First-principles data

According to r2SCAN meta-GGA, Zn₂Y₂Cu₂As₃P [Cm] (+2% biaxial strain in the (001) plane, other dimensions held) has a computed direct gap E_g,dir of 0.314 eV.
At the r2SCAN meta-GGA level, InGaP₂ [P3m1] (at 1 GPa) shows a relative volume change of -1.278 %.
According to DFT-LDA, Hg₂SiTe₄ [I4̄2m] has an elastic constant C13 of 26.58 GPa, an elastic constant C33 of 37.87 GPa, an elastic constant C44 of 21.59 GPa, a Poisson's ratio (Voigt–Reuss–Hill average) of 0.305, a polycrystalline longitudinal sound velocity of 2.657 km s⁻¹ and a polycrystalline transverse sound velocity of 1.408 km s⁻¹.
At the r2SCAN meta-GGA level, TaRuCoMg [F4̄3m] shows a formation enthalpy of -0.24 eV per atom.
According to DD-RSH-CAM, Al5As4Sb [I-4] (+1.6% uniaxial strain along [001]) has a computed direct gap E_g,dir of 2.306 eV.
At the DD-RSH-CAM level, Sc2SSe2 [R-3m] shows a computed direct gap E_g,dir of 3.024 eV.
According to GGA-PBEsol, Mg2Sc2MoWO8 [C2/m] (+1.5% uniaxial strain along [010], other dimensions held) (remark: not the ground state) has a largest single-site spin moment (m_max) of 0.971 Bohr magnetons, a strain energy of 2.392 meV atom⁻¹ and a uniaxial stress (tension positive) of 4.438 GPa.
At the r2SCAN meta-GGA level, Ga2AlBAs4 [I-42m] shows a volumetric mass density of 4.899 g/cm^3, a mean nearest-neighbour distance of 2.244 Å, a lattice constant a of 5.472 Å, a unit-cell edge length c of 10.80 Å and a mean first-shell distance ⟨R⟩ for the As site of 2.121 Å.
According to r2SCAN meta-GGA, ScInNb₂S₈ [P2] has a hole effective mass m_h* harmonically averaged over directions of 0.402 m₀ and a highest Gamma-point phonon wavenumber of the calculated cell of 403.3 cm-1.
According to rVV10, BrCl [Cmcm] (+1% biaxial strain in the (100) plane, other dimensions held) (remark: doubtful: it relaxed to a cell whose proportions differ from the given one's by over 8%) has a lowest zone-center optical phonon frequency (negative if imaginary) of 44.20 cm-1.
According to HSE06 hybrid DFT, K₂GaYO₄ [P2/m] has a formation enthalpy of -2.20 eV per atom.
According to r2SCAN meta-GGA, Sc₃Sb₂ [R3̄m] (on the lattice of Sc3Bi2) has a near-Fermi-level density of states (DOS, window half-width ≈ 0.2 eV) of 0.978 states/eV per atom.